{"compound": "NaLi2YP2", "space_group": "P-3m1", "method": "r²SCAN", "electron effective mass [m_0]": 0.46}
{"compound": "HfVTi₂N₄", "space_group": "Pmmm, orthorhombic", "method": "r²SCAN", "volume per atom [Å3/atom]": 9.9}
{"compound": "hexagonal BN", "method": "EV93", "theoretical VBM–CBM gap [eV]": 4.57, "lab value": "band gap = 6.0 eV (hexagonal, direct)"}
{"compound": "Li2In2S3Se", "space_group": "C2", "method": "r²SCAN", "static εr": 7.8}
{"compound": "Zr₃SeTe₅", "space_group": "P3m1, trigonal", "system": "+0.8% equibiaxial strain in (0001)", "method": "rVV10", "near-Fermi-level density of states (DOS, window half-width ≈ 0.2 eV) [states/eV per atom]": 0.291, "strain-induced change in total energy [meV/atom]": 0.873, "average of the two in-plane principal stresses (tension taken as positive) [GPa]": 0.668}
{"compound": "Zr₂TiHfO₈", "space_group": "C222, orthorhombic", "method": "PET-OMAD-S (machine-learned potential)", "isotropic average of the lattice thermal conductivity tensor at 300 K [W m-1 K-1]": 5.536, "orientation-averaged phonon thermal conductivity at 300 K for isotopically pure material [W m-1 K-1]": 5.552}
{"compound": "Sb₂SSe₂", "space_group": "Pnnm, orthorhombic", "method": "GGA-PBEsol", "GH [GPa]": 21.82, "polycrystalline Young's modulus (Hill) [GPa]": 55.53, "maximum phonon frequency at Γ (simulation cell) [cm-1]": 246.5, "isotropic Poisson ratio (VRH)": 0.272, "isotropic aggregate VP [km/s]": 3.559, "transverse elastic wave velocity in the polycrystal [km/s]": 1.991}
{"compound": "Rb₂AuCl", "space_group": "Cmcm, orthorhombic", "system": "uniaxially strained by -1.2% along [010]", "method": "r²SCAN", "strain-induced change in total energy [meV/atom]": 0.442, "stress along the uniaxial loading direction (positive for tension) [GPa]": -0.327}
{"compound": "SrYAlGa₃", "space_group": "R3m, rhombohedral", "method": "SevenNet-l3i5 (machine-learned potential)", "GH [GPa]": 20.45, "polycrystalline Young's modulus (Hill) [GPa]": 55.16, "maximum phonon frequency at Γ (simulation cell) [cm-1]": 238.6, "excess enthalpy over a mechanical mixture of F4̄3m SrYAl₄ and F4̄3m SrYGa₄ [meV/atom]": -14.44, "isotropic Poisson ratio (VRH)": 0.348, "isotropic aggregate VP [km/s]": 4.075}
{"compound": "YRh2PtB", "space_group": "P4/mmm", "method": "r²SCAN", "heat of formation [eV atom⁻¹]": -0.91}
{"compound": "In₂Al₂N₃Sb", "space_group": "Pm, monoclinic", "system": "+3% equibiaxial strain in (100)", "method": "r²SCAN", "remark": "without LO-TO splitting", "highest Γ-point phonon frequency [cm-1]": 692}
{"compound": "SrCaIr2Si2", "space_group": "P4mm", "method": "HSE", "incompressibility [GPa]": 51}
{"compound": "Be₃ZnSe₄", "space_group": "P4̄3m, cubic", "system": "at 10 GPa", "method": "GGA-PBEsol", "static εr": 8.0}
{"compound": "Ga₂AlInAs₃Sb", "space_group": "Cm, monoclinic", "system": "-1% equibiaxial strain in (100)", "method": "vdW-DF2", "strain-induced change in total energy [meV/atom]": 1.932, "average of the two in-plane principal stresses (tension taken as positive) [GPa]": -1.036}
{"compound": "V₈Ir", "space_group": "I4/mmm, tetragonal", "method": "GGA-PBEsol", "near-Fermi-level density of states (DOS, window half-width ≈ 0.2 eV) [states/eV per atom]": 1.079, "GH [GPa]": 64.12, "polycrystalline Young's modulus (Hill) [GPa]": 175.6, "elastic tensor component C11 [GPa]": 344.5, "elastic tensor component C12 [GPa]": 152.8, "elastic tensor component C13 [GPa]": 172.6}
{"compound": "Te₂Se", "space_group": "R3m, rhombohedral", "system": "-3% equibiaxial strain in (0001)", "method": "LDA", "strain-induced change in total energy [meV/atom]": 12.82, "average of the two in-plane principal stresses (tension taken as positive) [GPa]": -2.462}